First-principles data

compound  space group  case  theory  remark  substitution energy E$_{sub}$ [eV]
BaLaGaO$_{4}$  #19  Cd substituting for Ga (Cd$_\text{Ga}$), substitution level 1/4  MACE-MPA-0 (machine-learned potential)  -  3.62
Ga$_{4}$TeSe$_{2}$S  #156  Bi substituting for Te (Bi$_\text{Te}$), substitution level 1/4  MACE-MPA-0+D3(BJ) (machine-learned potential)  -  1.03
GaAl$_{5}$N$_{6}$  #8  O substituting for N (O$_\text{N}$) (site 2 of 6), substitution level 1/18  GGA-PBE  -  -0.38
SrSO$_{3}$  #11  vanadium substituting for S, substitution level 1/6  r2SCAN meta-GGA  doubtful: it includes the strain energy of another functional's geometry  -1.62
ordered GaSe$_{0.5}$S$_{0.5}$  #187  Sn substituting for Ga (Sn$_\text{Ga}$) (next to 1 Ga and 3 Se), substitution level 1/16  DFT-LDA  doubtful: it includes the strain energy of another functional's geometry  1.58
InGaO3  Cm  Si substituting for In (6-fold site), 1 in 6  GGA-PBEsol  -  -2.15
Be3Te2S  Cc  B substituting for Be (site 3 of 3), 1 in 18  r2SCAN meta-GGA  -  3.62
MgZn$_{3}$S$_{2}$Se$_{2}$  #156  Cu substituting for Zn (Cu$_\text{Zn}$) (next to 4 Se), substitution level 1/12  WC  doubtful: it includes the strain energy of another functional's geometry  1.67